Relaxed structures from a DFT study of the reaction O-H* + O-Sn(OH)3* → (O)2Sn(OH)2* + H2O (condensation; following O-H* + SnCl4 → O-SnCl3* + HCl and then O-SnCl3* + H2O → O-SnCl2(OH)* + HCl and then O-SnCl2(OH)* + H2O → O-SnCl(OH)2* + HCl and then O-SnCl(OH)2* + H2O → O-Sn(OH)3* + HCl; the grafted Sn is bonded to one O and one OH of the surface) on hydroxylated rutile SnO2(110), with 4.7 terminal OH and 4.7 bridging OH per nm²

They can include metastable forms and reference structures, such as a clean host or a free molecule. Learned potentials proposed many of the starting structures, and made any amorphous part.

A slab (H26O111Sn49), relaxed in r2SCAN+rVV10 with the first 90 atoms held:
186
Lattice="11.7086 0 0 4.0184 10.9974 0 0 0 30" pbc="T T F"
H 0.828 0.143 6.003
H 3.453 1.976 6.006
H 6.062 3.806 6
H 8.692 5.643 6.003
H 11.317 7.475 6.007
H 13.927 9.304 6.001
O 2.922 1.295 6.444
O 5.537 3.125 6.444
O 8.164 4.962 6.444
O 10.786 6.794 6.445
O 13.402 8.622 6.445
O 4.319 10.459 6.444
H 6.565 1.755 6.693
H 9.187 3.588 6.692
H 11.807 5.422 6.694
H 2.718 7.256 6.695
H 5.341 9.089 6.694
H 7.963 10.921 6.693
O 7.095 1.01 7.107
O 9.716 2.843 7.107
O 12.337 4.676 7.109
O 3.249 6.51 7.108
O 5.871 8.343 7.108
O 8.492 10.176 7.108
O 9.669 0.12 8.24
O 12.29 1.953 8.241
O 3.202 3.786 8.242
O 5.824 5.618 8.24
O 8.445 7.452 8.241
O 11.066 9.284 8.242
Sn 2.659 1.777 8.392
Sn 5.279 3.61 8.392
Sn 7.901 5.443 8.391
Sn 10.522 7.275 8.392
Sn 13.143 9.109 8.392
Sn 4.056 10.942 8.392
Sn 8.5 1.793 8.464
Sn 11.122 3.626 8.466
Sn 2.034 5.459 8.466
Sn 4.655 7.292 8.465
Sn 7.277 9.125 8.466
Sn 9.898 10.958 8.466
O 4.719 1.633 8.638
O 7.339 3.466 8.635
O 9.961 5.299 8.638
O 12.582 7.132 8.638
O 3.494 8.965 8.635
O 6.116 10.798 8.637
O 7.262 0.776 9.745
O 9.883 2.609 9.745
O 12.504 4.442 9.746
O 3.417 6.274 9.746
O 6.038 8.107 9.745
O 8.659 9.94 9.746
O 11.658 0.071 10.449
O 2.571 1.904 10.45
O 5.192 3.738 10.449
O 7.813 5.57 10.449
O 10.434 7.403 10.45
O 13.056 9.236 10.45
Sn 1.314 0.911 11.747
O 5.114 1.058 11.712
Sn 3.936 2.744 11.747
O 7.735 2.891 11.712
Sn 6.556 4.577 11.747
O 10.356 4.724 11.713
Sn 9.178 6.41 11.747
O 12.977 6.557 11.713
Sn 11.799 8.243 11.747
O 3.89 8.39 11.713
Sn 14.42 10.076 11.748
O 6.511 10.223 11.714
Sn 7.173 0.904 11.802
Sn 9.794 2.737 11.802
Sn 12.415 4.57 11.802
Sn 3.328 6.403 11.802
Sn 5.949 8.236 11.802
Sn 8.57 10.069 11.802
O 9.226 0.759 11.857
O 11.847 2.592 11.857
O 2.76 4.425 11.858
O 5.381 6.258 11.858
O 8.002 8.091 11.858
O 10.623 9.924 11.857
O 2.657 1.782 13.054
O 5.278 3.615 13.054
O 7.899 5.448 13.054
O 10.52 7.28 13.054
O 13.141 9.114 13.054
O 4.054 10.947 13.054
O 7.124 0.963 13.847
O 9.749 2.802 13.845
O 12.373 4.635 13.847
O 3.283 6.464 13.847
O 5.91 8.3 13.846
O 8.53 10.131 13.85
Sn 11.7 0.013 15.102
O 9.645 0.161 15.059
Sn 2.611 1.846 15.105
Sn 8.464 1.84 15.148
O 12.267 1.993 15.061
Sn 5.23 3.679 15.103
O 3.178 3.828 15.065
Sn 7.853 5.509 15.096
O 5.796 5.661 15.059
Sn 4.623 7.343 15.143
Sn 10.477 7.345 15.098
O 8.421 7.492 15.06
Sn 13.098 9.18 15.102
O 11.042 9.327 15.066
Sn 5.841 0.008 15.166
O 4.667 1.695 15.179
O 7.286 3.525 15.173
Sn 11.091 3.675 15.154
O 9.912 5.36 15.177
Sn 13.713 5.513 15.159
O 12.536 7.196 15.173
O 3.447 9.026 15.173
Sn 7.251 9.175 15.153
O 6.069 10.857 15.183
O 7.193 0.866 16.45
O 9.821 2.687 16.44
O 12.453 4.528 16.447
O 5.963 8.217 16.444
O 3.36 6.387 16.458
O 8.577 10.043 16.473
O 7.773 5.601 17.145
O 10.419 7.447 17.147
O 11.647 0.091 17.159
O 2.548 1.923 17.166
O 5.153 3.769 17.164
O 13.059 9.265 17.162
O 5.051 1.089 18.342
O 7.686 2.937 18.283
O 10.314 4.771 18.262
O 12.945 6.612 18.288
Sn 6.532 4.602 18.433
Sn 9.163 6.43 18.411
Sn 11.784 8.277 18.435
O 3.902 8.461 18.405
Sn 1.272 0.966 18.45
Sn 7.124 0.963 18.508
Sn 3.902 2.775 18.454
Sn 9.75 2.792 18.498
Sn 12.38 4.631 18.505
Sn 3.292 6.47 18.522
O 7.989 8.085 18.514
Sn 5.942 8.259 18.487
Sn 14.399 10.123 18.455
O 6.458 10.263 18.49
O 9.188 0.788 18.609
O 11.814 2.645 18.584
O 2.753 4.473 18.625
O 5.365 6.273 18.62
O 10.634 9.951 18.602
Sn 8.55 10.097 18.553
O 11.662 0.064 19.764
O 2.59 1.873 19.769
O 5.316 3.561 19.811
O 7.938 5.399 19.785
O 10.553 7.229 19.784
O 13.181 9.066 19.807
H 5.842 2.815 20.218
H 8.466 4.658 20.202
H 11.08 6.486 20.2
H 13.711 8.331 20.229
O 6.889 1.4 20.473
O 9.51 3.257 20.454
O 12.113 5.089 20.457
O 3.066 6.93 20.479
O 8.515 10.105 20.531
O 6.045 8.353 20.562
H 2.802 1.573 20.74
H 4.312 10.71 20.678
H 6.395 0.677 20.885
H 8.973 2.578 20.887
H 11.565 4.411 20.877
H 2.556 6.245 20.933
H 5.234 8.02 20.98
Sn 6.936 9.963 21.674
O 4.956 10.326 21.936
O 3.031 0.985 22.094
H 3.92 1.232 22.369
H 0.85 0.077 22.538
H 8.236 8.505 23.175
O 7.452 9.046 23.314

A slab (H24O110Sn49), relaxed in r2SCAN+rVV10 with the first 90 atoms held:
183
Lattice="11.7086 0 0 4.0184 10.9974 0 0 0 30" pbc="T T F"
H 0.828 0.143 6.003
H 3.453 1.976 6.006
H 6.062 3.806 6
H 8.692 5.643 6.003
H 11.317 7.475 6.007
H 13.927 9.304 6.001
O 2.922 1.295 6.444
O 5.537 3.125 6.444
O 8.164 4.962 6.444
O 10.786 6.794 6.445
O 13.402 8.622 6.445
O 4.319 10.459 6.444
H 6.565 1.755 6.693
H 9.187 3.588 6.692
H 11.807 5.422 6.694
H 2.718 7.256 6.695
H 5.341 9.089 6.694
H 7.963 10.921 6.693
O 7.095 1.01 7.107
O 9.716 2.843 7.107
O 12.337 4.676 7.109
O 3.249 6.51 7.108
O 5.871 8.343 7.108
O 8.492 10.176 7.108
O 9.669 0.12 8.24
O 12.29 1.953 8.241
O 3.202 3.786 8.242
O 5.824 5.618 8.24
O 8.445 7.452 8.241
O 11.066 9.284 8.242
Sn 2.659 1.777 8.392
Sn 5.279 3.61 8.392
Sn 7.901 5.443 8.391
Sn 10.522 7.275 8.392
Sn 13.143 9.109 8.392
Sn 4.056 10.942 8.392
Sn 8.5 1.793 8.464
Sn 11.122 3.626 8.466
Sn 2.034 5.459 8.466
Sn 4.655 7.292 8.465
Sn 7.277 9.125 8.466
Sn 9.898 10.958 8.466
O 4.719 1.633 8.638
O 7.339 3.466 8.635
O 9.961 5.299 8.638
O 12.582 7.132 8.638
O 3.494 8.965 8.635
O 6.116 10.798 8.637
O 7.262 0.776 9.745
O 9.883 2.609 9.745
O 12.504 4.442 9.746
O 3.417 6.274 9.746
O 6.038 8.107 9.745
O 8.659 9.94 9.746
O 11.658 0.071 10.449
O 2.571 1.904 10.45
O 5.192 3.738 10.449
O 7.813 5.57 10.449
O 10.434 7.403 10.45
O 13.056 9.236 10.45
Sn 1.314 0.911 11.747
O 5.114 1.058 11.712
Sn 3.936 2.744 11.747
O 7.735 2.891 11.712
Sn 6.556 4.577 11.747
O 10.356 4.724 11.713
Sn 9.178 6.41 11.747
O 12.977 6.557 11.713
Sn 11.799 8.243 11.747
O 3.89 8.39 11.713
Sn 14.42 10.076 11.748
O 6.511 10.223 11.714
Sn 7.173 0.904 11.802
Sn 9.794 2.737 11.802
Sn 12.415 4.57 11.802
Sn 3.328 6.403 11.802
Sn 5.949 8.236 11.802
Sn 8.57 10.069 11.802
O 9.226 0.759 11.857
O 11.847 2.592 11.857
O 2.76 4.425 11.858
O 5.381 6.258 11.858
O 8.002 8.091 11.858
O 10.623 9.924 11.857
O 2.657 1.782 13.054
O 5.278 3.615 13.054
O 7.899 5.448 13.054
O 10.52 7.28 13.054
O 13.141 9.114 13.054
O 4.054 10.947 13.054
O 7.128 0.972 13.839
O 9.751 2.808 13.845
O 12.373 4.639 13.849
O 8.52 10.133 13.843
O 3.283 6.473 13.857
O 5.899 8.3 13.85
O 9.645 0.161 15.045
O 3.177 3.836 15.046
O 11.043 9.327 15.049
Sn 5.847 0.012 15.14
Sn 11.699 0.012 15.092
Sn 8.469 1.845 15.144
Sn 2.613 1.856 15.099
O 12.267 1.994 15.064
Sn 5.225 3.682 15.123
Sn 7.848 5.51 15.101
O 5.793 5.66 15.063
Sn 10.471 7.348 15.097
O 8.413 7.49 15.052
Sn 13.096 9.18 15.095
O 4.667 1.696 15.176
O 7.282 3.527 15.187
Sn 11.093 3.681 15.155
O 9.908 5.361 15.185
Sn 13.714 5.517 15.166
O 12.531 7.195 15.182
Sn 4.623 7.343 15.166
O 3.446 9.025 15.179
Sn 7.238 9.171 15.151
O 6.07 10.865 15.193
O 7.205 0.861 16.43
O 9.826 2.689 16.441
O 8.606 10.012 16.431
O 12.455 4.529 16.452
O 3.369 6.37 16.486
O 5.965 8.21 16.469
O 11.623 0.093 17.139
O 10.394 7.455 17.148
O 13.052 9.259 17.149
O 2.537 1.988 17.158
O 5.106 3.795 17.196
O 7.749 5.62 17.155
O 5.064 1.107 18.234
O 7.678 2.957 18.276
O 10.3 4.784 18.265
O 12.948 6.608 18.272
O 6.487 10.299 18.339
Sn 1.259 0.992 18.381
Sn 6.504 4.615 18.444
Sn 9.141 6.44 18.423
Sn 11.779 8.27 18.425
O 3.888 8.468 18.422
Sn 14.373 10.124 18.439
Sn 7.119 0.98 18.485
Sn 3.88 2.733 18.528
Sn 9.739 2.805 18.496
Sn 12.368 4.646 18.512
Sn 5.928 8.328 18.541
Sn 8.581 10.103 18.472
O 9.175 0.8 18.601
O 11.81 2.664 18.594
Sn 3.298 6.462 18.553
O 7.977 8.106 18.581
O 10.649 9.956 18.562
O 2.739 4.443 18.708
O 5.376 6.323 18.719
O 11.654 0.074 19.693
O 2.616 1.589 19.834
O 5.309 3.543 19.833
O 7.922 5.401 19.795
O 10.545 7.24 19.777
O 13.165 9.069 19.796
H 5.85 2.795 20.23
H 8.449 4.663 20.213
H 11.068 6.499 20.205
H 13.693 8.324 20.214
O 6.842 1.392 20.447
O 8.575 10.344 20.443
O 9.508 3.249 20.457
O 12.084 5.113 20.462
O 2.979 6.935 20.49
O 6.036 8.928 20.573
H 0.144 0.073 20.692
H 6.271 0.688 20.799
H 8.968 2.571 20.887
H 11.528 4.44 20.881
H 2.435 6.255 20.912
H 5.277 8.661 21.109
Sn 6.865 10.922 21.154
O 0.986 0.033 21.918
H 0.965 0.701 22.613
O 3.489 0.56 22.898
H 4.447 0.506 22.965

A slab (H24O110Sn49), relaxed in r2SCAN+rVV10 with the first 90 atoms held:
183
Lattice="11.7086 0 0 4.0184 10.9974 0 0 0 30" pbc="T T F"
H 0.828 0.143 6.003
H 3.453 1.976 6.006
H 6.062 3.806 6
H 8.692 5.643 6.003
H 11.317 7.475 6.007
H 13.927 9.304 6.001
O 2.922 1.295 6.444
O 5.537 3.125 6.444
O 8.164 4.962 6.444
O 10.786 6.794 6.445
O 13.402 8.622 6.445
O 4.319 10.459 6.444
H 6.565 1.755 6.693
H 9.187 3.588 6.692
H 11.807 5.422 6.694
H 2.718 7.256 6.695
H 5.341 9.089 6.694
H 7.963 10.921 6.693
O 7.095 1.01 7.107
O 9.716 2.843 7.107
O 12.337 4.676 7.109
O 3.249 6.51 7.108
O 5.871 8.343 7.108
O 8.492 10.176 7.108
O 9.669 0.12 8.24
O 12.29 1.953 8.241
O 3.202 3.786 8.242
O 5.824 5.618 8.24
O 8.445 7.452 8.241
O 11.066 9.284 8.242
Sn 2.659 1.777 8.392
Sn 5.279 3.61 8.392
Sn 7.901 5.443 8.391
Sn 10.522 7.275 8.392
Sn 13.143 9.109 8.392
Sn 4.056 10.942 8.392
Sn 8.5 1.793 8.464
Sn 11.122 3.626 8.466
Sn 2.034 5.459 8.466
Sn 4.655 7.292 8.465
Sn 7.277 9.125 8.466
Sn 9.898 10.958 8.466
O 4.719 1.633 8.638
O 7.339 3.466 8.635
O 9.961 5.299 8.638
O 12.582 7.132 8.638
O 3.494 8.965 8.635
O 6.116 10.798 8.637
O 7.262 0.776 9.745
O 9.883 2.609 9.745
O 12.504 4.442 9.746
O 3.417 6.274 9.746
O 6.038 8.107 9.745
O 8.659 9.94 9.746
O 11.658 0.071 10.449
O 2.571 1.904 10.45
O 5.192 3.738 10.449
O 7.813 5.57 10.449
O 10.434 7.403 10.45
O 13.056 9.236 10.45
Sn 1.314 0.911 11.747
O 5.114 1.058 11.712
Sn 3.936 2.744 11.747
O 7.735 2.891 11.712
Sn 6.556 4.577 11.747
O 10.356 4.724 11.713
Sn 9.178 6.41 11.747
O 12.977 6.557 11.713
Sn 11.799 8.243 11.747
O 3.89 8.39 11.713
Sn 14.42 10.076 11.748
O 6.511 10.223 11.714
Sn 7.173 0.904 11.802
Sn 9.794 2.737 11.802
Sn 12.415 4.57 11.802
Sn 3.328 6.403 11.802
Sn 5.949 8.236 11.802
Sn 8.57 10.069 11.802
O 9.226 0.759 11.857
O 11.847 2.592 11.857
O 2.76 4.425 11.858
O 5.381 6.258 11.858
O 8.002 8.091 11.858
O 10.623 9.924 11.857
O 2.657 1.782 13.054
O 5.278 3.615 13.054
O 7.899 5.448 13.054
O 10.52 7.28 13.054
O 13.141 9.114 13.054
O 4.054 10.947 13.054
O 7.124 0.971 13.845
O 9.747 2.805 13.844
O 12.371 4.639 13.847
O 8.521 10.137 13.849
O 3.283 6.472 13.851
O 5.901 8.304 13.852
O 9.643 0.164 15.049
O 11.041 9.329 15.049
Sn 11.697 0.015 15.099
Sn 8.465 1.845 15.148
Sn 2.611 1.852 15.104
O 12.265 1.993 15.055
Sn 5.23 3.684 15.104
Sn 11.088 3.677 15.149
O 3.178 3.83 15.053
Sn 7.85 5.514 15.099
O 5.797 5.664 15.055
Sn 10.47 7.349 15.097
O 8.415 7.493 15.05
Sn 13.096 9.18 15.096
Sn 5.845 0.01 15.153
O 4.667 1.697 15.187
O 7.287 3.53 15.179
O 9.909 5.362 15.185
Sn 13.712 5.514 15.161
O 12.529 7.195 15.181
Sn 4.623 7.345 15.163
O 3.446 9.03 15.181
Sn 7.241 9.175 15.157
O 6.066 10.863 15.195
O 7.201 0.867 16.447
O 9.824 2.687 16.443
O 12.455 4.507 16.444
O 3.364 6.367 16.463
O 5.974 8.208 16.469
O 8.602 10.019 16.453
O 10.38 7.471 17.149
O 13.034 9.283 17.147
O 11.623 0.112 17.159
O 2.536 1.963 17.165
O 5.147 3.795 17.164
O 7.762 5.626 17.154
O 12.918 6.601 18.235
O 5.056 1.11 18.306
O 7.68 2.953 18.27
O 10.309 4.781 18.263
O 3.857 8.455 18.33
Sn 1.274 0.961 18.426
Sn 6.519 4.626 18.442
Sn 9.149 6.444 18.424
Sn 11.777 8.276 18.422
Sn 14.377 10.118 18.44
O 6.499 10.304 18.362
Sn 7.128 0.975 18.505
Sn 3.906 2.787 18.455
Sn 9.737 2.81 18.499
Sn 12.374 4.625 18.498
Sn 3.274 6.475 18.531
Sn 5.902 8.302 18.536
Sn 8.566 10.117 18.508
O 9.203 0.799 18.643
O 11.797 2.624 18.623
O 2.743 4.468 18.632
O 7.97 8.104 18.637
O 10.642 9.964 18.571
O 5.352 6.297 18.664
O 2.571 1.867 19.765
O 5.312 3.565 19.809
O 7.933 5.405 19.798
O 10.547 7.24 19.784
O 13.169 9.058 19.788
O 4.061 10.917 19.803
H 5.844 2.817 20.214
H 8.462 4.655 20.206
H 11.074 6.5 20.202
H 13.694 8.296 20.201
H 4.562 10.161 20.209
O 12.116 5.099 20.449
O 6.881 1.429 20.46
O 9.482 3.276 20.455
O 2.894 6.91 20.46
O 5.678 8.743 20.502
O 8.624 10.248 20.503
H 2.656 1.454 20.668
H 2.297 6.238 20.822
H 6.353 0.732 20.878
H 8.935 2.598 20.88
H 11.577 4.424 20.885
Sn 7.104 9.622 21.508
O 2.436 0.447 21.98
H 1.64 0.51 22.515
H 7.049 7.792 23.142
O 7.472 8.658 23.157

A slab (H24O110Sn49), relaxed in r2SCAN+rVV10 with the first 90 atoms held:
183
Lattice="11.7086 0 0 4.0184 10.9974 0 0 0 30" pbc="T T F"
H 0.828 0.143 6.003
H 3.453 1.976 6.006
H 6.062 3.806 6
H 8.692 5.643 6.003
H 11.317 7.475 6.007
H 13.927 9.304 6.001
O 2.922 1.295 6.444
O 5.537 3.125 6.444
O 8.164 4.962 6.444
O 10.786 6.794 6.445
O 13.402 8.622 6.445
O 4.319 10.459 6.444
H 6.565 1.755 6.693
H 9.187 3.588 6.692
H 11.807 5.422 6.694
H 2.718 7.256 6.695
H 5.341 9.089 6.694
H 7.963 10.921 6.693
O 7.095 1.01 7.107
O 9.716 2.843 7.107
O 12.337 4.676 7.109
O 3.249 6.51 7.108
O 5.871 8.343 7.108
O 8.492 10.176 7.108
O 9.669 0.12 8.24
O 12.29 1.953 8.241
O 3.202 3.786 8.242
O 5.824 5.618 8.24
O 8.445 7.452 8.241
O 11.066 9.284 8.242
Sn 2.659 1.777 8.392
Sn 5.279 3.61 8.392
Sn 7.901 5.443 8.391
Sn 10.522 7.275 8.392
Sn 13.143 9.109 8.392
Sn 4.056 10.942 8.392
Sn 8.5 1.793 8.464
Sn 11.122 3.626 8.466
Sn 2.034 5.459 8.466
Sn 4.655 7.292 8.465
Sn 7.277 9.125 8.466
Sn 9.898 10.958 8.466
O 4.719 1.633 8.638
O 7.339 3.466 8.635
O 9.961 5.299 8.638
O 12.582 7.132 8.638
O 3.494 8.965 8.635
O 6.116 10.798 8.637
O 7.262 0.776 9.745
O 9.883 2.609 9.745
O 12.504 4.442 9.746
O 3.417 6.274 9.746
O 6.038 8.107 9.745
O 8.659 9.94 9.746
O 11.658 0.071 10.449
O 2.571 1.904 10.45
O 5.192 3.738 10.449
O 7.813 5.57 10.449
O 10.434 7.403 10.45
O 13.056 9.236 10.45
Sn 1.314 0.911 11.747
O 5.114 1.058 11.712
Sn 3.936 2.744 11.747
O 7.735 2.891 11.712
Sn 6.556 4.577 11.747
O 10.356 4.724 11.713
Sn 9.178 6.41 11.747
O 12.977 6.557 11.713
Sn 11.799 8.243 11.747
O 3.89 8.39 11.713
Sn 14.42 10.076 11.748
O 6.511 10.223 11.714
Sn 7.173 0.904 11.802
Sn 9.794 2.737 11.802
Sn 12.415 4.57 11.802
Sn 3.328 6.403 11.802
Sn 5.949 8.236 11.802
Sn 8.57 10.069 11.802
O 9.226 0.759 11.857
O 11.847 2.592 11.857
O 2.76 4.425 11.858
O 5.381 6.258 11.858
O 8.002 8.091 11.858
O 10.623 9.924 11.857
O 2.657 1.782 13.054
O 5.278 3.615 13.054
O 7.899 5.448 13.054
O 10.52 7.28 13.054
O 13.141 9.114 13.054
O 4.054 10.947 13.054
O 7.119 0.969 13.849
O 9.747 2.806 13.845
O 12.368 4.639 13.848
O 3.28 6.454 13.842
O 5.91 8.296 13.839
O 8.54 10.134 13.848
O 9.64 0.162 15.042
Sn 11.697 0.012 15.096
Sn 2.607 1.842 15.115
O 12.268 1.996 15.053
Sn 5.229 3.677 15.101
O 3.174 3.822 15.072
Sn 7.854 5.512 15.096
O 5.796 5.66 15.056
Sn 4.617 7.339 15.13
Sn 10.479 7.347 15.1
O 8.423 7.495 15.053
Sn 7.255 9.178 15.13
Sn 13.102 9.185 15.117
O 11.045 9.33 15.073
Sn 5.845 0.01 15.168
O 4.663 1.691 15.19
Sn 8.464 1.841 15.151
O 7.286 3.528 15.178
Sn 11.089 3.675 15.158
O 9.913 5.364 15.183
Sn 13.709 5.509 15.156
O 12.537 7.199 15.189
O 3.448 9.019 15.153
O 6.073 10.854 15.17
O 9.818 2.689 16.442
O 3.36 6.375 16.448
O 5.977 8.212 16.418
O 7.189 0.87 16.457
O 12.451 4.535 16.451
O 8.577 10.032 16.472
O 11.645 0.079 17.124
O 7.771 5.625 17.146
O 2.534 1.894 17.191
O 5.152 3.766 17.159
O 10.41 7.467 17.156
O 13.076 9.289 17.186
O 7.684 2.947 18.274
O 10.308 4.782 18.257
O 12.952 6.615 18.313
O 5.045 1.089 18.355
Sn 3.896 2.775 18.444
Sn 6.533 4.605 18.426
Sn 9.163 6.437 18.42
Sn 5.918 8.258 18.436
Sn 11.796 8.29 18.433
O 3.89 8.441 18.351
Sn 1.223 0.935 18.476
Sn 7.126 0.973 18.517
Sn 9.749 2.797 18.503
Sn 12.373 4.633 18.511
Sn 3.293 6.466 18.509
Sn 8.555 10.101 18.543
O 6.479 10.238 18.521
Sn 14.433 10.151 18.516
O 9.178 0.804 18.625
O 11.804 2.657 18.58
O 2.751 4.471 18.635
O 5.369 6.271 18.594
O 7.973 8.088 18.609
O 10.626 9.957 18.625
O 0.014 0.001 19.775
O 2.564 1.886 19.769
O 5.303 3.57 19.8
O 7.933 5.402 19.789
O 10.559 7.239 19.787
O 13.171 9.07 19.825
H 5.832 2.828 20.217
H 8.463 4.655 20.2
H 11.086 6.493 20.2
H 13.698 8.349 20.256
O 6.887 1.443 20.473
O 9.501 3.292 20.453
O 12.097 5.087 20.461
O 3.175 6.949 20.484
O 5.855 8.282 20.555
O 8.518 10.185 20.562
H 2.582 1.537 20.683
H 6.392 0.74 20.916
H 8.991 2.604 20.904
H 11.53 4.413 20.866
H 5.017 7.907 20.895
H 2.736 6.253 20.991
H 0.938 0.136 21.228
Sn 6.927 9.712 21.537
O 1.738 0.244 21.807
H 8.115 8.4 23.254
O 7.309 8.928 23.27

A slab (H24O110Sn49), relaxed in r2SCAN+rVV10 with the first 90 atoms held:
183
Lattice="11.7086 0 0 4.0184 10.9974 0 0 0 30" pbc="T T F"
H 0.828 0.143 6.003
H 3.453 1.976 6.006
H 6.062 3.806 6
H 8.692 5.643 6.003
H 11.317 7.475 6.007
H 13.927 9.304 6.001
O 2.922 1.295 6.444
O 5.537 3.125 6.444
O 8.164 4.962 6.444
O 10.786 6.794 6.445
O 13.402 8.622 6.445
O 4.319 10.459 6.444
H 6.565 1.755 6.693
H 9.187 3.588 6.692
H 11.807 5.422 6.694
H 2.718 7.256 6.695
H 5.341 9.089 6.694
H 7.963 10.921 6.693
O 7.095 1.01 7.107
O 9.716 2.843 7.107
O 12.337 4.676 7.109
O 3.249 6.51 7.108
O 5.871 8.343 7.108
O 8.492 10.176 7.108
O 9.669 0.12 8.24
O 12.29 1.953 8.241
O 3.202 3.786 8.242
O 5.824 5.618 8.24
O 8.445 7.452 8.241
O 11.066 9.284 8.242
Sn 2.659 1.777 8.392
Sn 5.279 3.61 8.392
Sn 7.901 5.443 8.391
Sn 10.522 7.275 8.392
Sn 13.143 9.109 8.392
Sn 4.056 10.942 8.392
Sn 8.5 1.793 8.464
Sn 11.122 3.626 8.466
Sn 2.034 5.459 8.466
Sn 4.655 7.292 8.465
Sn 7.277 9.125 8.466
Sn 9.898 10.958 8.466
O 4.719 1.633 8.638
O 7.339 3.466 8.635
O 9.961 5.299 8.638
O 12.582 7.132 8.638
O 3.494 8.965 8.635
O 6.116 10.798 8.637
O 7.262 0.776 9.745
O 9.883 2.609 9.745
O 12.504 4.442 9.746
O 3.417 6.274 9.746
O 6.038 8.107 9.745
O 8.659 9.94 9.746
O 11.658 0.071 10.449
O 2.571 1.904 10.45
O 5.192 3.738 10.449
O 7.813 5.57 10.449
O 10.434 7.403 10.45
O 13.056 9.236 10.45
Sn 1.314 0.911 11.747
O 5.114 1.058 11.712
Sn 3.936 2.744 11.747
O 7.735 2.891 11.712
Sn 6.556 4.577 11.747
O 10.356 4.724 11.713
Sn 9.178 6.41 11.747
O 12.977 6.557 11.713
Sn 11.799 8.243 11.747
O 3.89 8.39 11.713
Sn 14.42 10.076 11.748
O 6.511 10.223 11.714
Sn 7.173 0.904 11.802
Sn 9.794 2.737 11.802
Sn 12.415 4.57 11.802
Sn 3.328 6.403 11.802
Sn 5.949 8.236 11.802
Sn 8.57 10.069 11.802
O 9.226 0.759 11.857
O 11.847 2.592 11.857
O 2.76 4.425 11.858
O 5.381 6.258 11.858
O 8.002 8.091 11.858
O 10.623 9.924 11.857
O 2.657 1.782 13.054
O 5.278 3.615 13.054
O 7.899 5.448 13.054
O 10.52 7.28 13.054
O 13.141 9.114 13.054
O 4.054 10.947 13.054
O 7.124 0.971 13.845
O 9.747 2.805 13.844
O 12.371 4.639 13.847
O 8.521 10.137 13.848
O 3.283 6.472 13.851
O 5.901 8.304 13.851
O 9.644 0.164 15.049
O 8.415 7.493 15.049
O 11.041 9.329 15.048
Sn 11.697 0.015 15.099
Sn 8.465 1.845 15.149
Sn 2.61 1.852 15.104
O 12.265 1.993 15.055
Sn 5.23 3.684 15.104
Sn 11.088 3.677 15.149
O 3.178 3.83 15.053
Sn 7.85 5.514 15.099
O 5.797 5.664 15.054
Sn 10.47 7.35 15.097
Sn 13.096 9.18 15.097
Sn 5.846 0.011 15.153
O 4.667 1.697 15.187
O 7.287 3.53 15.179
O 9.909 5.362 15.184
Sn 13.712 5.514 15.161
O 12.529 7.195 15.18
Sn 4.623 7.345 15.163
O 3.446 9.029 15.18
Sn 7.241 9.175 15.157
O 6.066 10.863 15.195
O 7.202 0.867 16.446
O 9.824 2.687 16.443
O 12.454 4.507 16.443
O 3.363 6.367 16.462
O 5.974 8.208 16.469
O 8.602 10.018 16.452
O 10.38 7.47 17.148
O 13.034 9.284 17.147
O 11.622 0.113 17.16
O 2.535 1.963 17.166
O 5.148 3.796 17.164
O 7.762 5.626 17.155
O 12.918 6.602 18.233
O 5.055 1.11 18.302
O 7.681 2.953 18.272
O 10.309 4.781 18.263
O 3.857 8.456 18.331
Sn 1.274 0.96 18.426
Sn 6.519 4.626 18.443
Sn 9.149 6.445 18.424
Sn 11.776 8.276 18.422
Sn 14.377 10.118 18.441
O 6.499 10.304 18.359
Sn 7.127 0.975 18.505
Sn 3.906 2.787 18.454
Sn 9.737 2.81 18.5
Sn 12.374 4.625 18.497
Sn 3.274 6.475 18.531
Sn 5.902 8.301 18.536
Sn 8.565 10.118 18.507
O 9.203 0.799 18.645
O 11.798 2.624 18.624
O 2.743 4.468 18.631
O 7.971 8.105 18.637
O 10.641 9.964 18.57
O 5.352 6.296 18.665
O 2.572 1.867 19.766
O 5.313 3.564 19.809
O 7.932 5.406 19.799
O 10.547 7.24 19.784
O 13.168 9.058 19.789
O 4.062 10.916 19.804
H 5.844 2.815 20.213
H 8.462 4.657 20.207
H 11.075 6.5 20.202
H 13.693 8.296 20.201
H 4.564 10.16 20.209
O 12.119 5.101 20.448
O 6.873 1.426 20.459
O 9.485 3.278 20.456
O 2.891 6.907 20.459
O 5.682 8.742 20.502
O 8.623 10.254 20.5
H 2.661 1.457 20.668
H 2.289 6.236 20.817
H 6.336 0.73 20.87
H 8.945 2.6 20.887
H 11.582 4.426 20.887
Sn 7.107 9.62 21.509
O 2.436 0.439 21.991
H 1.638 0.494 22.526
H 7.098 7.769 23.122
O 7.487 8.651 23.153
